MnPdAu4 (C2/m) | r2SCAN | N_3d(EF) of Mn in states/(eV·Mn atom) 0.24 | N_4d(EF) of Pd in states/(eV·Pd atom) 0.27 | N_5d(EF) of Au in states/(eV·Au atom) 0.075
trigonal AgMn₂I₆ (P-31m, #162) | r²SCAN+U+rVV10 | net magnetization 0.35 T | DOS spin polarization at EF 100 %
triclinic Ni₇Pt₅ (P1, #1) | r2SCAN | N_3d(EF) of Ni in states/(eV·Ni atom) 0.87 | N_5d(EF) of Pt in states/(eV·Pt atom) 0.48
monoclinic Tl₃PuF₇ (Cm, #8) | r2SCAN | first-neighbor distance r(Pu–F) 2.17 Å | first-neighbor distance r(Tl–F) 2.53 Å
monoclinic K₃Cr₂UTe₆ (C2/m, #12) | r²SCAN+rVV10 | m(Cr) 3.41 μ_B | m(U) 2.51 μ_B
orthorhombic Zr₂Pt (Pnma, #62) | r2SCAN | color coordinate L* 76 | CIE 1976 a* coordinate 1 | b* 3 | CIELAB chroma C* 3
cubic perovskite RbPaO₃ | r2SCAN | conduction-band effective mass 13.00 m₀
orthorhombic Ni₅Rh₂Zn (Fmmm, #69) | r2SCAN | Rh-site Vzz 1.23 ×10²¹ V/m² | asymmetry parameter of the electric field gradient at Rh 0.59 | Zn-site Vzz 1.29 ×10²¹ V/m² | asymmetry parameter of the electric field gradient at Zn 0.92 | modulus of the zinc nuclear quadrupole coupling e²Qq/h 3.79 MHz | highest Zn NQR frequency 1.02 MHz
tetragonal BeAl₂Se₄ (I-4, #82) | r2SCAN | B/G 1.54 | longitudinal acoustic velocity 4.89 km/s | sound velocity vT (shear mode) 2.88 km/s | mean sound velocity vm 3.20 km/s | Debye temp. 337 K | theoretical minimum κL 0.75 W/mK
orthorhombic Gd₂FeCo₂ (Immm, #71) | r2SCAN | electron occupation of the 3d subshell per cobalt atom 7.8 | EF-referenced center of mass of the occupied Co 3d partial DOS -2.13 eV
tetragonal Y₂Ni₃P₄ (P-4m2, #115) | r2SCAN | elastic constant C11 261 GPa | elastic constant C12 74.4 GPa | elastic constant C13 92.5 GPa | elastic constant C33 240 GPa | elastic constant C44 107 GPa | elastic constant C66 75.3 GPa
tetragonal Sc₄O₅ (I4/m, #87) | r2SCAN | bulk modulus B 171 GPa